First-principles data

HSE06 (partly with r2SCAN force constants) + T-matrix and Boltzmann transport gives a Fe interstitial defect (Fe_i) in cassiterite (SnO2) (defect conc. 1E20/cm3, q = +2, 4 unpaired e⁻, excl. free-carrier scattering) (remark: the same calculation in r2SCAN missed its lab check on dopants that give free carriers; the defect's scattering is probably a little low; leaves out scattering by the defect's spin or reorientation) an average rate of phonon scattering by defects at 1.5 THz from bond-stiffness changes alone of 2.5 ns⁻¹, an average rate of phonon scattering by defects at 2 THz from bond-stiffness changes alone of 10 ns⁻¹, an average rate of phonon scattering by defects at 3 THz from bond-stiffness changes alone of 70 ns⁻¹, an average rate of phonon scattering by defects at 4 THz from bond-stiffness changes alone of 84 ns⁻¹, an average rate of phonon scattering by defects at 6 THz from bond-stiffness changes alone of 100 ns⁻¹ and an average rate of phonon scattering by defects at 8 THz from bond-stiffness changes alone of 130 ns⁻¹.

r2SCAN+rVV10 gives polar orthorhombic (Pca21) ZrO2 with Ga on 3.12% of the cation sites and V on 3.12% of the cation sites (stress-free, one quasi-random Zr30GaVO64 cell, uniform polarization reversal with oxygen crossing the cation planes, through Pbcm) an average relative displacement of anions and cations on polarization reversal of 0.773 angstrom and an effective charge of an anion over its travel of -2.03 e.

HISS predicts that a Si vacancy with added H near the interface of nitrided SiO2 on 4H-SiC(11-20) (Δz = 2.2 Å into 4H-SiC from interface 1) (remark: one site in one model; the passivant doesn't stay bonded at the defect; the defect moves or rebonds away from this site; includes a wider rearrangement of the stack; its rebonding leaves an atom further out short of a bond; its depth differs with its charge; the same calculation in HSE06 missed its lab check) has a position of the +3/+2 charge transition level relative to the valence-band maximum of 4H-SiC of 0.93 eV.

G0W0@ωB97X-D3(BJ)//ωB97X-D3(BJ) predicts that gaseous Ta(NtBu)(OH)2 (name: (tert-butylimido)dihydroxotantalum) (remark: not checked against measurements) has an electron binding energy of occupied level 19, numbered downward from the highest with degenerate levels taken together of 26.3 eV and an electron binding energy of occupied level 20, numbered downward from the highest with degenerate levels taken together of 30.2 eV.

optB88-vdW on rev-vdW-DF2 geometries gives an ordered monolayer of the alcohol C8H18O (R-OH → RO* + ½ H2, R = octyl) on adsorbate-free Pt(111) surface (4.28 × 10¹⁴ molecules/cm², 2 per cell) (remark: this kind of calculation missed its lab check; such changes were mostly too negative; noisy by about 0.05 eV) a work function shift ΔΦ on coating of -1.34 eV.

HSE06 gives Tc substituting for Al (Tc_Al) in sapphire (Al2O3) (charge 0, spin 1, about C1 symmetry, nucleus: Al with 6 O at 1.85 to 1.98 Å, 3.51 Å from the atom with the most spin) (remark: the isotropic part lacks core polarization) a smallest-magnitude principal component of A(²⁷Al) of 4.75 MHz, an intermediate-magnitude principal value of the ²⁷Al hyperfine tensor of 4.86 MHz and a ²⁷Al principal hyperfine constant Aii (largest in magnitude) of 7.07 MHz.

LAK on r2SCAN geometries gives cubic SrTiO3 (Pm-3m) doped with La on 6.25% of the Sr sites (1.0×10²¹ cm⁻³) (regularly spaced neutral dopants, constrained to the pristine r2SCAN cell, no SO coupling) (remark: the same calculation in HSE06 missed its lab check; forms that distort the whole host were lower) a calculated ΔEg (undoped host, same electron density, jellium background) of 0.090 eV, an electron effective mass from the plasma frequency (undoped host in jellium, same n) of 0.772 m_0 and a bare free-carrier plasmon energy of the impurity-free host with the same number of added electrons in jellium of 1.37 eV.

one-shot HSE06 on r2SCAN+rVV10 orbitals and geometries predicts that a t-ZrO2 (101) slab in vacuum (P42/nmc, 6 cation layers) (indices based on a 3.6 × 3.6 × 5.2 Å cell, 2 H2O uptake on each face, 2 Gd on the Zr sublattice with 1 O vacancy per 45 Å² cell, dopants in the innermost layers) (remark: not checked against measurements) has a dopant formation energy with bixbyite Gd2O3 as source and monoclinic ZrO2 as sink of -0.113 eV per Gd.

RPBE on r2SCAN geometries predicts that Y dissolved in cubic RuSi (#221) (rich limits from the elemental reference phases or the onset of spontaneous vacancy formation, neglecting secondary compound phases) (remark: the same calculation in r2SCAN missed its lab check) has an equilibrium activation energy for diffusion by the Si vacancy mechanism, relative to its most stable site (Ru-rich limit) of 2.29 eV and a Q (V_Si mechanism, equilibrium, Si-rich, from the most stable site) of 2.76 eV.

RPBE//r2SCAN+rVV10 predicts that the reaction SiH3CH3(g) + H* → SiH2CH3* + H2(g) (exchange with a surface group; the two bonds swap partners) at a surface Sn atom next to Ge on H-covered Ge(001)-2×1 (2.56 nm² cell) (remark: not checked against measurements; a lower path may exist) has an Ea (relative to the adsorbed state) of 2.08 eV, a saddle-point energy relative to the separated reactants of 2.27 eV, a reverse activation barrier measured from the adsorbed final state of 2.41 eV and an energetic span δE, max(Ej − Ei) with state j after state i, desorption included of 2.27 eV.

HISS predicts that Ti substituting for Mg (Ti_Mg) in MgO (spin magnetic moments of 1 and 2 μB in charge states +1 and 0, respectively) has a ΔQ (+1/0) of 1.16 amu^½ Å and a maximum atomic displacement between charge states +1 and 0 of 0.13 angstrom.

ωB97M-V/SMD//B3LYP-D4 predicts that acidic Zr–O hydrolysis (cluster: Zr(OH)3-OZr(OH)3, model for: ZrO2, etchant: aq. H3O⁺) (1 extra explicit H2O, etchant concentration 1 mol/L, hydrolytic mechanism) (remark: this method missed its lab check; a structure keeps a stray imaginary mode; includes the metal's uptake of water; the metal may hold too few waters; with so few waters the separated reactants lie too high, so the etchant seems too reactive; forms with a further bridge, which can be much lower, were left out) has a reactant complex (RC) electronic energy relative to infinitely separated reactants of -147.8 kJ mol⁻¹.